crystal & symmetry & method & average bond length from Al to its 3 closest atoms [angstrom] & average bond length from In to its 3 closest atoms [angstrom] \\
\hline
Ba6Sn3Al2In & Cm & r2SCAN & 2.782 & 2.940 \\